First-principles data

pyrite IrO₂, substitutional Br on the O site (Br_O), 12.5% Br-doped | PBEsol | electronic density of states near the Fermi level (within about 0.4 eV): 0.626 states/eV per atom
YPt₂Al in R3̄m, neutral Pt vacancy defect (Vac_Pt), periodic cell with 32 atoms | TASK | electronic density of states near the Fermi level (within about 0.4 eV): 0.429 states/eV per atom
Ta2IrAl3 in P63/mmc, neutral Ir vacancy, 36-atom cell | r2SCAN | electronic density of states near the Fermi level (within about 0.4 eV): 0.530 states/eV per atom
Y2AuZn3Ga4 in C222, Al substituting for Ga (site 1 of 3), 1 in 12 | r²SCAN+SOC | electronic density of states near the Fermi level (within about 0.4 eV): 0.302 states/eV per atom
L12 VRh₃, substitutional Cr on the vanadium site (Cr_V), substitution level 1/8 | PBEsol | electronic density of states near the Fermi level (within about 0.4 eV): 0.801 states/eV per atom | spin polarization near EF: 10.63 % | max. atomic spin moment ms: 1.414 Bohr magnetons
FePt3 in P4/mmm, Co substituting for Pt (site 2 of 2), 1 in 24 | r2SCAN | electronic density of states near the Fermi level (within about 0.4 eV): 0.663 states/eV per atom | spin polarization near EF: 2.44 % | max. atomic spin moment ms: 3.629 Bohr magnetons
Mg₃Zr in P4/mmm, neutral H interstitial (Hᵢ), periodic cell with 32 atoms | HSE06 | electronic density of states near the Fermi level (within about 0.4 eV): 0.427 states/eV per atom
MgSc4In3 in Pmma | HSE06 | electronic density of states near the Fermi level (within about 0.4 eV): 0.517 states/eV per atom